Calculated properties

crystal & space group & case & functional & work function Φ [eV] & measured \\
\hline
UHg2 & P6/mmm & (11-20) surface, 10.1 Å film & DFT-LDA & 4.31 & - \\
HfSi2 & P6222 & (0001) surface, 11.3 Å film & DFT (r2SCAN) & 3.51 & HfSi2 (Cmcm): work function = 4.51 eV (298 K) \\
CuIn$_4$Pt$_2$(10-11) & R-3m, No. 166 & film thickness 7.4 Å & BEEF-vdW & 4.27 & - \\
Pt2Ni & I4/mmm & (100) surface, 4.1 Å film & N12 & 4.71 & - \\
B$_2$Ir$_2$Y(010) & Fddd, No. 70 & film thickness 6.9 Å & r2SCAN+SOC & 4.67 & - \\
MgAuIn & F-43m & (110) surface, 6.8 Å film & hybrid DFT (HSE06) & 4.02 & - \\
Al$_3$La$_3$Si$_2$Zn(10-10) & P-62m, No. 189 & film thickness 18.7 Å & r2SCAN+SOC & 2.39 & - \\
Ag$_2$V$_3$(110) & I4/mmm, No. 139 & film thickness 6.4 Å & DFT (r2SCAN) & 4.38 & - \\